Simulation summary

Calculations on CH₂CHCHCH₂* → CH₂CHCHCH* + H* on Rh(111) with harmonic transition-state theory on optB88-vdW//rev-vdW-DF2 (remark: the same calculation in rev-vdW-DF2 missed its lab check on barriers) yield a base-10 logarithm of the forward reaction rate constant in s⁻¹ at 200 °C of 7.7, a base-10 logarithm of the forward reaction rate constant in s⁻¹ at 300 °C of 8.6, a base-10 logarithm of the forward reaction rate constant in s⁻¹ at 400 °C of 9.2, a log10 of the reverse rate coefficient in s⁻¹ per surface site at 300 °C, for unit coverages of the reacting species of 7.7 and a reactive sticking coefficient at 300 °C (log10) of 0.0.

With r2SCAN+rVV10, we obtain for the reaction [C2H3O2]* + Ru(tmm)(CO)3 → [C2H3O2]Ru(tmm)(CO)2* + CO (Ru(tmm)(CO)3 = tricarbonyl(trimethylenemethane)ruthenium) at a full inhibitor layer of acetic acid (bound by AcOH + OH* → C2H3O2* + H2O; 3.4 per nm²) on amorphous SiO2 with 4.1 OH per nm² (1.45 nm² cell) (remark: an unconfirmed saddle; one patch of a glass that a learned potential made; the slab has a lower form) a Bader partial charge on the reacting O atom in the transition-state structure of -1.23 e, a Bader partial charge on the reacting Ru atom in the transition-state structure of 0.90 e and a Bader partial charge on the reacting C atom in the transition-state structure of 1.18 e.

Calculations on a Ga atom (bonded to 4 O at 1.85 to 1.88 Å) (the lower in coupling of 2 such) in amorphous indium gallium zinc oxide with an atomic ratio of In:Ga:Zn = 1:3:2 (pristine structure from quench run 7) with HSE06 on r2SCAN geometries (remark: such values missed their lab check; a learned potential made the glass) yield a ⁷¹Ga quadrupolar coupling constant C_Q of -15.3 MHz.

With HISS, we obtain for fluorine incorporated in place of oxygen in a low-density amorphous InGaZnO₄ network (mass density 4.75 g/cm³) (where the host O had bonds of 1.83 Å to Ga and 2.10 and 2.21 Å to In, Fermi level at the bottom of the conduction band, with respect to 1/2 F₂ and 1/2 O₂) (remark: a learned potential made the glass; not checked against measurements; one site in one model) an E_f (q = +1) of -0.19 eV.

With B2GP-PLYP-D3(BJ)//ωB97X-D3(BJ), we obtain for the gas-phase dissociative ionization e⁻ + SbH2(OEt) → SbH(OEt) + H⁺ + 2 e⁻ (remark: not checked against measurements) a thermochemical threshold Eth(0 K) of 16.24 eV.

Calculations on fcc Ir(111) with 7.8 H atoms per nm², deposited at random and annealed (mean of 2 samples, 102 Å² surface cell) with PBEsol with spin–orbit coupling + Boltzmann transport (remark: the same calculation in r2SCAN missed its lab check) yield a non-specularity 1 − p of electron scattering (0 if specular) of 0.782 and a one surface's contribution to (ρ − ρ0)d in a thick film of 4.87 μΩ cm nm.

Calculations on wurtzite-type AlN with lithium substituted on 16.7% and tantalum on 16.7% of the cation sites (zero stress, one Al₃₂Li₈Ta₈N₄₈ special quasirandom structure (SQS)) with r2SCAN+rVV10 yield a cell volume per cation of 21.74 Å^3, a c/a ratio of 1.505 and a ū (cell-averaged internal parameter) of 0.4007.

With r2SCAN meta-GGA, we obtain for polar orthorhombic (Pca21) Hf0.5Zr0.5O2 with Ce on 6.25% of the cation sites ((001) film at 0% biaxial strain, one quasi-random Hf15Zr15Ce2O64 cell, uniform polarization reversal with oxygen crossing the cation planes, through Pbcm) (remark: the same calculation in r2SCAN+rVV10 missed its lab check; real films switch at far lower fields) an intrinsic coercive field for forward switching, from the steepest slope of the energy path of 16.2 MV/cm and a theoretical intrinsic coercivity from the steepest slope of the polarization-reversal path, backward of 16.2 MV/cm.

With PBE0-D3(BJ)/SMD//B3LYP-D4, we obtain for the attack of H₃PO₄(aq) that breaks the Si–N bond of SiF₃-NHSiH₃ (a cluster representing silicon nitride) (3 additional explicit H₂O, etchant at 1 mol L⁻¹, alternative pathway (associative) rather than the lowest found) (remark: this method missed its lab check; rough, as a constrained structure stands in for a saddle; ωB97M-V's Si-N barriers are far below those from measured etch rates) a largest free energy barrier at 25 °C measured from the reactants or any preceding minimum of 42.2 kJ/mol.

Calculations on *CH₃C(O)CHCHCHC + *O → *CH₃C(O)CHCCHC + *OH on Ru(0001) with rev-vdW-DF2 (remark: not checked against measurements) yield a surface reaction energy ΔE, each adsorbate in its own cell of 0.47 eV.

Calculations on tetragonal (P42/nmc) HfO2 with Ce on 25% of the cation sites (stress-free, one quasi-random Hf24Ce8O64 cell) with r2SCAN meta-GGA (remark: not checked against measurements; the tetragonal cell is distorted, and is tetragonal only on average; the cell is held, and may deform if free) yield an average ion-clamped dielectric constant ε∞ of 5.30.

With r2SCAN+rVV10, we obtain for a zb-AlN supercell whose cation sublattice is 4.17% beryllium and whose anion sublattice is 4.17% oxygen (zero stress, one Al₄₆Be₂N₄₆O₂ special quasirandom structure (SQS)) an ECN of O of 3.1 and a mean interatomic distance from O to its bonded neighbors of 1.862 angstrom.

With r2SCAN+rVV10, we obtain for a (110)-cut slab of B1-AlN (Fm-3m) with 6 cationic layers and vacuum on both sides (no adsorbates) (remark: not checked against measurements) a mean interplanar spacing of cation planes 1 and 2 over both film surfaces, indexed from each surface inwards of 1.188 angstrom, a mean interplanar spacing of cation planes 2 and 3 over both film surfaces, indexed from each surface inwards of 1.579 angstrom and a mean interplanar spacing of cation planes 3 and 4 over both film surfaces, indexed from each surface inwards of 1.322 angstrom.

Calculations on an O atom (bonded to 1 In and 2 Zn; 3.36 Å from the defect) at an O vacancy holding one H (charge +1; as H on metal; the missing O was bonded to 1 In, 1 Ga and 1 Zn; nearest metals Ga at 1.8 Å, In at 2.0 Å, Zn at 2.8 Å, In at 3.4 Å and Zn at 3.7 Å) in amorphous indium gallium zinc oxide with an atomic ratio of In:Ga:Zn = 5:1:6 with r2SCAN meta-GGA (remark: not checked against measurements; a learned potential made the glass; without the cell's charged background, about 0.2 eV higher per unit of positive charge; with the core hole its sign may differ) yield an O 1s binding energy shift in the initial-state approximation, relative to the O mean in the pristine film of -0.13 eV and an initial-state O 1s core-level binding energy shift relative to the same atom in the defect-free structure of 0.18 eV.

Calculations on CHNH(a) → CNH(a) + H(a) on the (110) face of CsCl-prototype RuSi terminated by both Ru and Si with optB88-vdW//rev-vdW-DF2 (remark: not checked against measurements) yield a surface reaction energy ΔE, each adsorbate in its own cell of 0.17 eV.

Calculations on a C atom (bonded to 2 C and N) of intact adsorbed aniline on (1̄11)-oriented monoclinic HfO₂ after surface hydroxylation (2.3 × 10¹⁴ terminal and 2.3 × 10¹⁴ bridging OH groups/cm²) (0.76 nm⁻² coverage) with r2SCAN+rVV10 yield a lower end of the C–C bond-length range of 1.39 angstrom, a d_max(C–C) of 1.40 angstrom, a C–N bond length of 1.42 angstrom and a height above the topmost non-hydrogen atom of the adsorbate-free surface of 1.3 angstrom.

Calculations on gaseous MoF(OH) (name: fluoro(hydroxo)molybdenum) with ωB97M-V//ωB97X-D3(BJ) (remark: a ground state's spin is unsure) yield a Mo 4d contribution to the orbital occupied by the extra electron at the optimized anion geometry of 76 %, an O 2p contribution to the orbital occupied by the extra electron at the optimized anion geometry of 13 %, a F 2p contribution to the orbital occupied by the extra electron at the optimized anion geometry of 6 % and a r_rms of the extra electron's orbital in the relaxed anion of 1.4 angstrom.

Calculations on Nb₅Te₄ (space group I4/m, No. 87) (geometry optimized at the r²SCAN level) with r2SCAN with spin–orbit coupling + Boltzmann transport with a constant relaxation time (remark: the same calculation in r2SCAN missed its lab check on Hall coefficients for a constant mean free path; the mean Hall coefficient's sign depends on the scattering that is assumed) yield a weak-field ordinary Hall coefficient at 295 K with the magnetic field along the a axis of -1.00 ×10⁻¹⁰ m³/C, a weak-field ordinary Hall constant at 295 K for a c-axis field (positive if hole-like) of -5.65 ×10⁻¹⁰ m³/C and a directional mean of the ordinary Hall coefficient for ωcτ ≪ 1 at 295 K (RH < 0 for electrons) of -2.56 ×10⁻¹⁰ m³/C.

With r2SCAN meta-GGA, we obtain for a Ga atom (bonded to 4 O; 3.62 Å from the defect) at interstitial H (charge +1; as a hydroxyl; nearest metals In at 2.3 Å, In at 2.6 Å, Zn at 2.6 Å, In at 2.6 Å and In at 2.8 Å) in amorphous indium gallium zinc oxide with an atomic ratio of In:Ga:Zn = 4:1:1 (remark: such values missed their lab check; a learned potential made the glass) a ⁷¹Ga quadrupolar coupling constant C_Q of 12.3 MHz and an asymmetry parameter of the nuclear quadrupole interaction of 0.38.

Calculations on wurtzite-type AlN containing 4.17 at.% substitutional arsenic on an anion basis (variable-cell relaxation to zero stress, Al₄₈N₄₆As₂ supercell) with r2SCAN+rVV10 yield a cell volume per cation of 21.47 Å^3, a c/a ratio of 1.601 and a ū (cell-averaged internal parameter) of 0.3822.

Calculations on the gas-phase reaction RuCpI(CO)2 → RuCpI(CO) + CO with PBE0-D3(BJ) yield an initial-state Ru-C bond length for the ligand that is lost of 1.871 angstrom, a cumulative Wiberg-Mayer bond order of the leaving ligand to the remaining fragment of 1.02, an inverse compliance constant of the breaking bond of 312 N/m, a Q_Bader(L), L = leaving ligand, reactant geometry of -0.13 e and a De (frozen fragment geometries) of 234 kJ/mol.

With LAK + Boltzmann transport with a constant mean free path, we obtain for Ta₅Ni₄P₄ (space group I4/m, No. 87) (geometry optimized at the r²SCAN level) (remark: the same calculation in r2SCAN missed its lab check) a single-band carrier concentration at 295 K from the absolute value of the mean RH of 2.48 ×10²² cm⁻³ and a Hall mobility μH at 295 K per nanometer of mean free path of 1.05 cm²/(V s).

Calculations on Cu diffusing interstitially in MoP (space group P6̄m2, No. 187) with r2SCAN meta-GGA yield a net Bader charge of the Cu atom in the transition state of 0.01 e, a magnetic moment of Cu at the transition state of 0.0 Bohr magnetons, a transition-state relaxation volume of 15.3 Å^3, a minimum Cu-Mo distance at the transition state of 2.22 angstrom and a minimum Cu-P distance at the transition state of 2.45 angstrom.

With r2SCAN+rVV10, we obtain for the etch step *SnF + *O + HF(g) + HF(g) → *SnF-F + *O-H + HF(g) (HF splitting its H-F bond over SnF and O, with a second HF as the proton's relay) on fluorinated rutile SnO2(110), with 4.7 terminal F and 4.7 bridging F per nm² (lateral cell size: 1.29 nm²) (remark: sensitive to the slab's thickness) an E_HOMO − E_vac of the slab before reaction of -9.97 eV and an E_LUMO (slab, before reaction, vs. vacuum) of -7.81 eV.

Calculations on Os₂Al₃ (space group I4/mmm, No. 139) (monocrystalline with (001) top facet, current flow along [100], zero surface specularity) with r2SCAN + a Boltzmann size-effect model (remark: not checked against measurements; its bulk resistivity comes from a calculation that missed its lab check) yield a ρ_film (5 nm, 295 K) of 13.0 micro-ohm cm, a ρ_film (10 nm, 295 K) of 11.5 micro-ohm cm and a ρ_film (20 nm, 295 K) of 10.7 micro-ohm cm.

With DFT-LDA, we obtain for Mg-doped rutile TiO₂ with 1 Mg replacing Ti and 1 O vacancy per 8 formula units (most stable configuration found, (001)-oriented film, -2% in-plane biaxial strain, Cm symmetry, axes of the ideal rutile cell, a ≤ b, monodomain, fixed strain, 0 K) (remark: the same calculation in r2SCAN+rVV10 missed its lab check; the cell is polar, so this may be a frozen ferroelectric's response; undoped rutile TiO2 comes out much too soft) an effective dielectric constant perpendicular to the film plane over a ±1 MV/cm field range of 73.1, an induced polarization along the film normal at E = 1 MV/cm (stiffer bias polarity) of 6.26 μC cm⁻² and an energy stored per unit volume at a through-thickness field of 1 MV/cm of the stiffer polarity of 3.06 J/cm³.

With r2SCAN with HSE06 band edges + a polaron self-interaction correction, we obtain for Hf on Ti's site in Pb2ZrTiO6 (space group R3m) (remark: spin-orbit coupling matters here, and is left out; less sure for a partly filled d or f shell; may be too deep; the host's gap is unsure) a charge-state transition level (1+/0) referenced to the VBM of 0.20 eV and a donor ionization energy (1+/0) of 3.68 eV.

Calculations on gaseous MoMe5 (name: pentamethylmolybdenum) with binary-encounter-Bethe (BEB) theory on Hartree-Fock orbitals with an ωB97M-V threshold (remark: not checked against measurements; Hartree-Fock's electronic state may differ from DFT's) yield a σ_ion (total, electron impact, 50 eV) of 19.7 Å², a σ_ion (total, electron impact, 70 eV) of 20.7 Å², a σ_ion (total, electron impact, 100 eV) of 20.1 Å², a σ_ion (total, electron impact, 200 eV) of 15.8 Å², a σ_ion (total, electron impact, 500 eV) of 9.19 Å² and a σ_ion (total, electron impact, 1000 eV) of 5.55 Å².

Calculations on an O atom (bonded to 2 In and 2 Zn; 3.87 Å from the defect) at an O vacancy holding one H (charge +1; as H on metal; the missing O was bonded to 3 In and 1 Zn; nearest metals Zn at 2.2 Å, In at 2.2 Å, In at 2.3 Å, In at 2.3 Å and Zn at 3.4 Å) in amorphous In-Zn oxide (In:Zn = 2:1) with HSE06 on r2SCAN geometries (remark: such values missed their lab check; a learned potential made the glass) yield a nuclear quadrupole coupling constant C_Q of ¹⁷O of 2.02 MHz.

Calculations on borosilicate glass (4 B : 15 Si) with a single Li interstitial (midgap Fermi level) with r2SCAN+rVV10 on r2SCAN geometries (remark: not checked against measurements; the glass is a bond-switching model) yield a lowest-energy charge state of 1 e.

Calculations on an In atom (bonded to 6 O; 3.73 Å from the defect) at an O vacancy (charge 0; the missing O was bonded to 4 In; nearest metals In at 1.8 Å, In at 2.2 Å, In at 2.3 Å, In at 2.5 Å and In at 3.7 Å) in amorphous indium gallium zinc oxide with an atomic ratio of In:Ga:Zn = 5:1:3 with r2SCAN meta-GGA (remark: such values missed their lab check, which had only other elements; a learned potential made the glass; the sign means little, as η is near 1) yield a ¹¹⁵In quadrupolar coupling constant C_Q of 71 MHz and an asymmetry parameter of the nuclear quadrupole interaction of 0.99.

With rev-vdW-DF2, we obtain for a 6-atom tungsten nucleus on the surface of monolayer MoSe₂ (lowest-lying isomer found, unreacted with the support) (remark: the same calculation in r2SCAN+rVV10 missed its lab check; rests on an intact structure that is metastable against reacting with the surface) an energy released per atom when isolated adatoms aggregate into the cluster (positive if exothermic) of 3.84 eV, a binding energy of one atom to the rest of the adsorbed cluster, relative to an isolated adatom (positive if bound) of 5.33 eV, a binding energy relative to separate adsorbed clusters of 4 and 2 atoms (positive if bound) of 6.17 eV and a binding energy relative to separate adsorbed clusters of 3 and 3 atoms (positive if bound) of 7.06 eV.